[HSE06 hybrid DFT] diamond cubic Si (Fd-3m), Ga on Si's site next to interstitial C, net spin 0 μB at charge +1 and 1 μB at charge 0, in a metastable form at charge 0 (remark: it has rearranged away from the named sites; other motions may carry the capture; one vibration describes it poorly; from an extrapolated curve; such barriers missed their lab check, and real ones can be far lower): Marcus hole-capture barrier, q = 0 = 0.15 eV
[HSE06 hybrid DFT] 4H-carborundum (P6₃mc), point defect Mn_Si, on the hexagonal site of Si, net spin 2 μB at charge +1 and 3 μB at charge 0 (remark: such barriers missed their lab check, and real ones can be far lower): Marcus barrier for electron capture in charge state +1 = 1.97 eV, classical h⁺ capture barrier (CCD curve crossing, q_initial = 0) = 0.44 eV, Marcus hole-capture barrier, q = 0 = 0.29 eV
[r2SCAN meta-GGA] monoclinic HfO2 (P21/c), Nb on Hf's site next to a vacancy of O, on the O site with 3 Hf neighbours at a mean 2.08 Å, net spin 0 μB at charge +3 and 1 μB at charge +2 (remark: the pair isn't bound at some charges; such barriers missed their lab check, and real ones can be far lower): Marcus barrier for electron capture in charge state +3 = 0.38 eV
[HISS] beta-trisilicon tetranitride, point defect Bi_Si, net spin 1 μB at charge 0 and 0 μB at charge -1, in a metastable form at charge -1 (remark: one charge is never the lowest (negative U); such barriers missed their lab check, and real ones can be far lower): Marcus barrier for electron capture in charge state 0 = 1.46 eV, classical h⁺ capture barrier (CCD curve crossing, q_initial = -1) = 2.20 eV, Marcus hole-capture barrier, q = -1 = 1.49 eV
[DD-r²SCAN] wurtzite gallium mononitride (P6₃mc), point defect V_Ga, net spin 3 μB at charge 0 and 2 μB at charge -1 (remark: the spin is unsure; the carrier changes its orbital on the way; such barriers missed their lab check, and real ones can be far lower): Marcus barrier for electron capture in charge state 0 = 0.98 eV
[HSE06 hybrid DFT] zinc-blende SiGe (F-43m), Rh on Si's site, an ordered alloy, net spin 0 μB at charge +1 and 1 μB at charge 0 (remark: the same atoms are lower as another defect; such barriers missed their lab check, and real ones can be far lower): Marcus barrier for electron capture in charge state +1 = 0.36 eV, Marcus hole-capture barrier, q = 0 = 0.19 eV